Simulation summary

Q: What does r2SCAN give for SrGaSiH in P3m1 (-2.4% biaxial strain in the (10-10) plane) (remark: doubtful)?
A: The hole mass (harmonic mean over directions) is 0.910 m_e.

Task: estimate the BLYP result for ScNbO₄ in I4₁/a (remark: doubtful: it includes the strain energy of another functional's geometry).
Answer: formation energy -3.21 eV per atom

Task: estimate the HSE06+BSE result for C₂H₃AgClN in P2₁/m (at 4.5 GPa).
Answer: binding energy of the lowest direct exciton 0.941 eV, energy of the lowest bright exciton 3.303 eV and refractive index at 589 nm with excitons 2.112

Q: What does PBEsol give for ZrTa3CrN5 in R3m (remark: doubtful: two programs disagree under PBEsol)?
A: The density of states within about 0.2 eV of the Fermi level is 0.413 states/eV per atom and the largest spin moment on one atom is 1.963 μB.

Task: estimate the SevenNet-l3i5 (machine-learned potential) result for KScBi₂O₆ in R3 (R3 order with 50% unlike pairs).
Answer: formation energy -1.73 eV per atom

Task: estimate the PBEsol result for CaIn₂SiO₆ in Cc (-2.4% biaxial strain in the (001) plane).
Answer: volume 12.6 Å³ per atom

Task: estimate the PBEsol result for In₂GaP₂As in Immm.
Answer: formation energy -0.02 eV per atom

Q: What does TPSS give for chalcopyrite AgInTe₂?
A: The theoretical smallest direct gap is 0.321 eV.
In the lab, AgInTe2 (I-42d) shows a smallest direct gap of 1.12 eV (300 K, absorption).

Q: What does RPA@r²SCAN give for TiV3In2B2 in P3m1?
A: The formation energy is -0.30 eV per atom.

Q: What does r2SCAN give for Ti₂FeIr₂CuGa₂ in P4̄m2 (-1.5% biaxial strain in the (001) plane, other dimensions held)?
A: The density of states within about 0.2 eV of the Fermi level is 0.370 states/eV per atom, the spin polarisation near the Fermi level is 15.88 % and the largest spin moment on one atom is 1.889 μB.

Q: What does rev-vdW-DF2 give for NaAg₂PCl₆ in R3?
A: The volume is 28.2 Å³ per atom.

Q: What does PBEsol give for PbZn₂O₃ in Immm?
A: The theoretical band gap is 1.61 eV.

Q: What does HSE06 give for Ta3Au3Zn3Al2Ga in P-1?
A: The volume is 16.0 Å³ per atom.

Q: What does MS2 give for KH₂PO₃Se in Cm (remark: doubtful: it includes the strain energy of another functional's geometry)?
A: The formation energy is -1.43 eV per atom.

Q: What does r2SCAN give for PdNiPtSi2 in Pmc21 (-1.2% biaxial strain in the (100) plane)?
A: The lattice constant a is 2.951 Å, the lattice constant b is 6.751 Å, the lattice constant c is 6.607 Å, the density is 10.51 g/cm³, the mean distance to the nearest neighbour is 2.402 Å and the shortest distance from Si to its first shell of neighbours is 2.385 Å.

Q: What does rVV10 give for VPt₃S₃Se₅ in P3m1?
A: The bulk modulus is 50 GPa.

Task: estimate the r²SCAN+D3(BJ) result for Ti₂W₂C₃ in R3̄m.
Answer: formation energy -0.37 eV per atom

Task: estimate the HSE06 result for YCuNiGe₂ in I4̄m2.
Answer: density of states within about 0.2 eV of the Fermi level 0.271 states/eV per atom

Task: estimate the PBEsol result for EuNiGa6 in P4/mmm.
Answer: lowest optical phonon at the zone centre (negative if imaginary) 61.24 cm⁻¹

Q: What does HSE06+D3 give for CS₂ in Cmce (at 1 GPa) (remark: doubtful: two programs disagree under rev-vdW-DF2)?
A: The mean electron effective mass is 0.94 electron masses.

Q: What does HSE06 give for La₂ZnPtO₆ in P2₁/c?
A: The theoretical smallest direct gap is 3.376 eV.

Q: What does PBEsol+D3(BJ) give for CsCuBr₂ in P4/nmm (remark: without LO-TO splitting)?
A: The highest zone-center phonon frequency is 204 cm⁻¹.

Q: What does PET-OMat-S (machine-learned potential) give for Nb₅C₄N in R3̄m?
A: The bulk modulus is 280 GPa.

Task: estimate the r2SCAN result for SrGa₂O₄ in Pnma (remark: doubtful).
Answer: hole mass (harmonic mean over directions) 1.441 m_e

Q: What does r2SCAN give for Fe₃Pd₅ in Cmmm (spins ferromagnetic)?
A: The density of states within about 0.4 eV of the Fermi level is 0.703 states/eV per atom, the spin polarisation near the Fermi level is -63.18 % and the largest spin moment on one atom is 3.395 μB.

Task: estimate the HISS result for C₄H₆N₆O₃ in C2/c (-1.2% biaxial strain in the (001) plane).
Answer: theoretical band gap 3.83 eV

Q: What does PET-OMat-S (machine-learned potential) give for NaCa3Ta4N8 in R-3m?
A: The volume is 12.1 Å³ per atom.

Task: estimate the LDA result for Sn₃Zn₂SeTe₄ in R3m (on the lattice of Pb3Zn2SeTe4).
Answer: density of states within about 0.2 eV of the Fermi level 0.126 states/eV per atom

Q: What does PBEsol give for Ni₅MgAs in P4/mmm?
A: The density of states within about 0.2 eV of the Fermi level is 0.930 states/eV per atom.

Task: estimate the PET-MAD-S 1.6 (machine-learned potential) result for Y₂Ga₂Si₂N in I4/mmm.
Answer: lowest optical phonon at the zone centre (negative if imaginary) 85.40 cm⁻¹

Q: What does r2SCAN give for BaPbTi₂O₆ in Pmm2?
A: The density is 6.922 g/cm³, the mean distance to the nearest neighbour is 2.045 Å, the lattice constant a is 3.945 Å, the lattice constant b is 7.878 Å, the lattice constant c is 4.139 Å and the mean distance from the Ti site to its 6 nearest neighbours is 2.014 Å.

Q: What does SevenNet-0 (machine-learned potential) give for Pt₂Ni₂Ru₃Rh in I4mm?
A: The volume is 13.8 Å³ per atom.